First-principles data

We ran r2SCAN+rVV10 on Cr replacing Zn (Cr(Zn)) in Mg1 Se2 Zn1 (No. 115) (an ordered alloy) and found that its Bader charge of the Cr atom in charge state +2 is 1.29 e, its Bader charge of the Cr atom in charge state +1 is 1.28 e, its Bader charge of the Cr atom in charge state 0 is 1.13 e and its Bader charge of the Cr atom in charge state -1 is 0.80 e.